Simulation summary

With rVV10, we obtain for MoVSe3Te (space group P3m1) (constrained to the TaMoSe3Te lattice) (remark: without LO-TO splitting) a maximum zone-center phonon frequency (no LO-TO splitting) of 304 cm-1.